{"compound": "a-SiO2 with an OH site density of 4.1 sites/nm²", "system": "tetraisopropoxohafnium adsorbed on a full inhibitor layer of bis(dimethylamino)dimethylsilane (bound by SiMe2(NMe2)2 + H* → SiC4H12N* + C2H7N; 2.1 per nm²), less one molecule per cell,, 1.45 nm² cell, gas at 10 Pa", "method": "transition-state theory on HSE06-D3(BJ)//r2SCAN+rVV10", "remark": "not checked against measurements; crowded by its periodic images; one patch of a glass that a learned potential made; the reference layer relaxed to a lower form; the slab has a lower form; with estimated vibrations", "log10 of the equilibrium fractional coverage by the intact molecule, ignoring reactions (250 °C)": -4.2}
{"compound": "bare W(110) slab", "system": "methoxo(methyl)bis(methylcyclopentadienyl)hafnium adsorbed on a full inhibitor layer of butylphosphonic acid (bound by BuPO3H2 → PC4H10O3* + ½ H2; 5.4 per nm²), less one molecule per cell,, 1.48 nm² cell, gas at 10 Pa", "method": "transition-state theory on r2SCAN+rVV10", "remark": "not checked against measurements; the reference layer relaxed to a lower form; with estimated vibrations", "log10 of the equilibrium fractional coverage by the intact molecule, ignoring reactions (250 °C)": -9.6}
{"compound": "hydroxylated (-111) surface of monoclinic ZrO2, with 4.5 bridging OH groups per nm²", "system": "MoO2Cl2 adsorbed on a full inhibitor layer of acetic acid (bound by AcOH + OH* → C2H3O2* + H2O; 4.5 per nm²), less one molecule per cell,, 1.33 nm² cell, gas at 10 Pa", "method": "transition-state theory on ωB97M-V//r2SCAN+rVV10", "remark": "not checked against measurements; with estimated vibrations", "log10 of the equilibrium fractional coverage by the intact molecule, ignoring reactions (400 °C)": 0.0}
{"compound": "bare Ru(0001) slab", "system": "tetrakis(dimethylamido)hafnium adsorbed on a full inhibitor layer of N,N-dimethylaniline (bound by PhNMe2 → C8H10N* + ½ H2; 1.9 per nm²), less one molecule per cell,, 1.57 nm² cell, gas at 10 Pa", "method": "transition-state theory on r2SCAN+rVV10", "remark": "not checked against measurements; with estimated vibrations", "log10 of the equilibrium fractional coverage by the intact molecule, ignoring reactions (250 °C)": 0.0}
{"compound": "H-terminated Si(100)-(2×1), one H per surface dimer atom", "system": "PH3 adsorbed, 1.18 nm² cell, gas at 10 Pa", "method": "transition-state theory on rev-vdW-DF2//r2SCAN+rVV10", "remark": "not checked against measurements", "log10 of the equilibrium fractional coverage by the intact molecule, ignoring reactions (250 °C)": -8.8}
{"compound": "bare tetragonal W2N(001), of the β-Mo2N type", "system": "MoO2Cl2 adsorbed, 1.46 nm² cell, gas at 10 Pa", "method": "transition-state theory on r2SCAN+rVV10", "remark": "not checked against measurements; the slab has a lower form", "log10 of the equilibrium fractional coverage by the intact molecule, ignoring reactions (250 °C)": 0.0}
{"compound": "amorphous Si3N4 with 4.3 NH2 and 4.3 NH per nm²", "system": "dicarbonyl(methylcyclopentadienyl)(nitrosyl)molybdenum adsorbed on a full inhibitor layer of acetic acid (bound by AcOH + NH2* → C2H3O2* + NH3; 4.3 per nm²), 1.16 nm² cell, gas at 10 Pa", "method": "transition-state theory on HSE06-D3(BJ)//r2SCAN+rVV10", "remark": "not checked against measurements; one patch of a glass that a learned potential made; the slab has a lower form; with estimated vibrations", "log10 of the equilibrium fractional coverage by the intact molecule, ignoring reactions (250 °C)": -6.4}
{"compound": "bare Cu(111) slab", "system": "tetrakis(dimethylamido)hafnium adsorbed on a full inhibitor layer of butylphosphonic acid (bound by BuPO3H2 → PC4H10O3* + ½ H2; 5.4 per nm²), 1.48 nm² cell, gas at 10 Pa", "method": "transition-state theory on r2SCAN+rVV10", "remark": "not checked against measurements; with estimated vibrations", "log10 of the equilibrium fractional coverage by the intact molecule, ignoring reactions (250 °C)": -10.9}
{"compound": "a-Al2O3 with an OH site density of 7.2 sites/nm²", "system": "Mo(C6H6)2 adsorbed on a full inhibitor layer of acetic acid (bound by AcOH + OH* → C2H3O2* + H2O; 5.4 per nm²), less one molecule per cell,, 1.11 nm² cell, gas at 10 Pa", "method": "transition-state theory on r2SCAN+rVV10", "remark": "not checked against measurements; a structure isn't fully relaxed; one patch of a glass that a learned potential made; the reference layer relaxed to a lower form; the slab has a lower form; with estimated vibrations", "log10 of the equilibrium fractional coverage by the intact molecule, ignoring reactions (250 °C)": -5.9}
{"compound": "TiN(111) capped by 1 ML O in the next-layer N positions, with one in three O bearing H", "system": "tetrakis(dimethylamido)hafnium adsorbed, 0.93 nm² cell, gas at 10 Pa", "method": "transition-state theory on r2SCAN+rVV10", "remark": "not checked against measurements; a lower, reacted state exists", "log10 of the equilibrium fractional coverage by the intact molecule, ignoring reactions (250 °C)": -8.8}
{"compound": "a-HfO2 with an OH site density of 6.7 sites/nm²", "system": "tetrakis(dimethylamido)hafnium adsorbed on a full inhibitor layer of acetylacetone (enol) (bound by Hacac + OH* → C5H7O2* + H2O; 3.3 per nm²), less one molecule per cell,, 1.19 nm² cell, gas at 10 Pa", "method": "transition-state theory on ωB97M-V//r2SCAN+rVV10", "remark": "not checked against measurements; one patch of a glass that a learned potential made; with estimated vibrations", "log10 of the equilibrium fractional coverage by the intact molecule, ignoring reactions (250 °C)": -7.8}
{"compound": "amorphous MoO3 with 4.1 OH per nm² (a model of molybdenum's native oxide)", "system": "acetylacetone (enol) adsorbed, 1.46 nm² cell, gas at 10 Pa", "method": "transition-state theory on HSE06-D3(BJ)//r2SCAN+rVV10", "remark": "not checked against measurements; a structure isn't fully relaxed; one patch of a glass that a learned potential made", "log10 of the equilibrium fractional coverage by the intact molecule, ignoring reactions (250 °C)": -9.0}